DFT results

bulk SiGe (F-43m) in which 0.926% of the silicon sites are occupied by carbon (impurity density 2.2×10²⁰ cm⁻³) (non-SOC calculation, ordered alloy host at its undoped r2SCAN lattice constants, periodic neutral impurity array) was studied in r2SCAN (remark: not checked against measurements), where its height of the L valley above the bottom of the conduction band in the pure host equals 0.421 eV and its Δ(EL − Ec) of the L conduction valley on doping equals -0.052 eV.
bulk SiGe (F-43m) in which 1.56% of the silicon sites are occupied by antimony (impurity density 3.7×10²⁰ cm⁻³) (non-SOC calculation, ordered alloy host at its undoped r2SCAN lattice constants, periodic neutral impurity array) was studied in r2SCAN (remark: not checked against measurements), where its height of the L valley above the bottom of the conduction band in the pure host equals 0.421 eV and its Δ(EL − Ec) of the L conduction valley on doping equals -0.009 eV.
SiGe (F-43m) with In on 0.926% of the Si sites (2.2×10²⁰ cm⁻³) (ordered alloy, periodic array of neutral dopants, at the undoped r2SCAN lattice, no spin-orbit coupling) was studied in LAK on r²SCAN geometries (remark: not checked against measurements), where its height of the L valley above the bottom of the conduction band in the pure host equals 0.450 eV and its Δ(EL − Ec) of the L conduction valley on doping equals 0.002 eV.
Within r2SCAN, bulk SiGe (F-43m) in which 3.7% of the germanium sites are occupied by phosphorus (impurity density 8.7×10²⁰ cm⁻³) (non-SOC calculation, ordered alloy host at its undoped r2SCAN lattice constants, periodic neutral impurity array) (remark: not checked against measurements) is found to have a height of the L valley above the bottom of the conduction band in the pure host of 0.421 eV and a Δ(EL − Ec) of the L conduction valley on doping of -0.032 eV.
GaAs (F-43m) with Zn on 6.25% of the Ga sites (1.4×10²¹ cm⁻³) (periodic array of neutral dopants, at the undoped r2SCAN lattice, no spin-orbit coupling) was studied in HSE06 on r²SCAN geometries (remark: not checked against measurements), where its height of the L valley above the bottom of the conduction band in the pure host equals 0.414 eV and its Δ(EL − Ec) of the L conduction valley on doping equals -0.007 eV.
Within r2SCAN, SiGe (F-43m) with a substitutional phosphorus concentration of 1.5×10²¹ cm⁻³ (6.25% of the silicon sublattice) (non-SOC calculation, ordered alloy host at its undoped r2SCAN lattice constants, periodic neutral impurity array) (remark: not checked against measurements) is found to have a height of the L valley above the bottom of the conduction band in the pure host of 0.421 eV and a Δ(EL − Ec) of the L conduction valley on doping of -0.047 eV.
GaAs (F-43m) with a substitutional sulfur concentration of 1.4×10²¹ cm⁻³ (6.25% of the arsenic sublattice) (neutral dopants on a regular lattice, r2SCAN cell of the dopant-free crystal, SOC off) was studied in TASK on r²SCAN geometries (remark: not checked against measurements), where its height of the L valley above the bottom of the conduction band in the pure host equals 0.340 eV and its Δ(EL − Ec) of the L conduction valley on doping equals 0.112 eV.
GaAs (F-43m) with Se on 3.12% of the As sites (6.9×10²⁰ cm⁻³) (periodic array of neutral dopants, at the undoped r2SCAN lattice, no spin-orbit coupling) was studied in HSE06 on r²SCAN geometries (remark: not checked against measurements), where its height of the L valley above the bottom of the conduction band in the pure host equals 0.411 eV and its Δ(EL − Ec) of the L conduction valley on doping equals 0.046 eV.
Within TASK on r²SCAN geometries, bulk SiGe (F-43m) in which 3.12% of the germanium sites are occupied by carbon (impurity density 7.3×10²⁰ cm⁻³) (non-SOC calculation, ordered alloy host at its undoped r2SCAN lattice constants, periodic neutral impurity array) (remark: not checked against measurements) is found to have a height of the L valley above the bottom of the conduction band in the pure host of 0.541 eV.
bulk SiGe (F-43m) in which 1.56% of the silicon sites are occupied by boron (impurity density 3.7×10²⁰ cm⁻³) (non-SOC calculation, ordered alloy host at its undoped r2SCAN lattice constants, periodic neutral impurity array) was studied in LAK on r²SCAN geometries (remark: not checked against measurements), where its height of the L valley above the bottom of the conduction band in the pure host equals 0.451 eV and its Δ(EL − Ec) of the L conduction valley on doping equals -0.016 eV.
Within TASK on r²SCAN geometries, bulk SiGe (F-43m) in which 1.56% of the silicon sites are occupied by gallium (impurity density 3.7×10²⁰ cm⁻³) (non-SOC calculation, ordered alloy host at its undoped r2SCAN lattice constants, periodic neutral impurity array) (remark: not checked against measurements) is found to have a height of the L valley above the bottom of the conduction band in the pure host of 0.541 eV and a Δ(EL − Ec) of the L conduction valley on doping of -0.005 eV.
Within r2SCAN, bulk GaAs (F-43m) in which 1.56% of the arsenic sites are occupied by sulfur (impurity density 3.4×10²⁰ cm⁻³) (neutral dopants on a regular lattice, r2SCAN cell of the dopant-free crystal, SOC off) (remark: not checked against measurements) is found to have a height of the L valley above the bottom of the conduction band in the pure host of 0.410 eV and a Δ(EL − Ec) of the L conduction valley on doping of 0.053 eV.
SiGe (F-43m) with a substitutional nitrogen concentration of 1.5×10²¹ cm⁻³ (6.25% of the germanium sublattice) (long-range-ordered alloy, periodic impurities in the neutral charge state, lattice vectors from r2SCAN before doping, defect point group 3m, SOC off) was studied in r2SCAN (remark: not checked against measurements; another form is close in energy, and other methods may prefer it), where its height of the L valley above the bottom of the conduction band in the pure host equals 0.421 eV.
bulk SiGe (F-43m) in which 0.926% of the silicon sites are occupied by tin (impurity density 2.2×10²⁰ cm⁻³) (non-SOC calculation, ordered alloy host at its undoped r2SCAN lattice constants, periodic neutral impurity array) was studied in LAK on r²SCAN geometries (remark: not checked against measurements), where its height of the L valley above the bottom of the conduction band in the pure host equals 0.451 eV and its Δ(EL − Ec) of the L conduction valley on doping equals -0.003 eV.
GaAs (F-43m) with a substitutional boron concentration of 1.4×10²¹ cm⁻³ (6.25% of the gallium sublattice) (neutral dopants on a regular lattice, r2SCAN cell of the dopant-free crystal, SOC off) was studied in HSE06 on r²SCAN geometries (remark: not checked against measurements), where its height of the L valley above the bottom of the conduction band in the pure host equals 0.414 eV and its Δ(EL − Ec) of the L conduction valley on doping equals 0.041 eV.
Within TASK on r²SCAN geometries, bulk SiGe (F-43m) in which 1.56% of the germanium sites are occupied by indium (impurity density 3.7×10²⁰ cm⁻³) (non-SOC calculation, ordered alloy host at its undoped r2SCAN lattice constants, periodic neutral impurity array) (remark: not checked against measurements) is found to have a height of the L valley above the bottom of the conduction band in the pure host of 0.541 eV and a Δ(EL − Ec) of the L conduction valley on doping of -0.005 eV.
Within TASK on r²SCAN geometries, bulk GaAs (F-43m) in which 1.56% of the gallium sites are occupied by magnesium (impurity density 3.4×10²⁰ cm⁻³) (neutral dopants on a regular lattice, r2SCAN cell of the dopant-free crystal, SOC off) (remark: not checked against measurements) is found to have a height of the L valley above the bottom of the conduction band in the pure host of 0.338 eV and a Δ(EL − Ec) of the L conduction valley on doping of -0.004 eV.
Within HSE06 on r²SCAN geometries, GaAs (F-43m) with a substitutional carbon concentration of 1.4×10²¹ cm⁻³ (6.25% of the arsenic sublattice) (neutral dopants on a regular lattice, r2SCAN cell of the dopant-free crystal, SOC off) (remark: not checked against measurements) is found to have a height of the L valley above the bottom of the conduction band in the pure host of 0.414 eV and a Δ(EL − Ec) of the L conduction valley on doping of 0.188 eV.
SiGe (F-43m) with In on 6.25% of the Si sites (1.5×10²¹ cm⁻³) (ordered alloy, periodic array of neutral dopants, at the undoped r2SCAN lattice, no spin-orbit coupling) was studied in HSE06 on r²SCAN geometries (remark: not checked against measurements), where its height of the L valley above the bottom of the conduction band in the pure host equals 0.426 eV.
bulk SiGe (F-43m) in which 3.12% of the germanium sites are occupied by bismuth (impurity density 7.3×10²⁰ cm⁻³) (non-SOC calculation, ordered alloy host at its undoped r2SCAN lattice constants, periodic neutral impurity array) was studied in r2SCAN (remark: not checked against measurements), where its height of the L valley above the bottom of the conduction band in the pure host equals 0.421 eV and its Δ(EL − Ec) of the L conduction valley on doping equals 0.031 eV.
Within r2SCAN, SiGe (F-43m) with a substitutional tin concentration of 1.5×10²¹ cm⁻³ (6.25% of the silicon sublattice) (non-SOC calculation, ordered alloy host at its undoped r2SCAN lattice constants, periodic neutral impurity array) (remark: not checked against measurements) is found to have a height of the L valley above the bottom of the conduction band in the pure host of 0.421 eV and a Δ(EL − Ec) of the L conduction valley on doping of 0.038 eV.
bulk SiGe (F-43m) in which 1.56% of the germanium sites are occupied by phosphorus (impurity density 3.7×10²⁰ cm⁻³) (non-SOC calculation, ordered alloy host at its undoped r2SCAN lattice constants, periodic neutral impurity array) was studied in r2SCAN (remark: not checked against measurements), where its height of the L valley above the bottom of the conduction band in the pure host equals 0.421 eV and its Δ(EL − Ec) of the L conduction valley on doping equals -0.035 eV.
bulk GaAs (F-43m) in which 3.12% of the arsenic sites are occupied by oxygen (impurity density 6.9×10²⁰ cm⁻³) (neutral dopants on a regular lattice, r2SCAN cell of the dopant-free crystal, SOC off) was studied in LAK on r²SCAN geometries (remark: not checked against measurements; its carriers are neither clearly free nor bound), where its height of the L valley above the bottom of the conduction band in the pure host equals 0.269 eV.
bulk SiGe (F-43m) in which 3.12% of the silicon sites are occupied by tin (impurity density 7.3×10²⁰ cm⁻³) (non-SOC calculation, ordered alloy host at its undoped r2SCAN lattice constants, periodic neutral impurity array) was studied in TASK on r²SCAN geometries (remark: not checked against measurements), where its height of the L valley above the bottom of the conduction band in the pure host equals 0.541 eV and its Δ(EL − Ec) of the L conduction valley on doping equals 0.016 eV.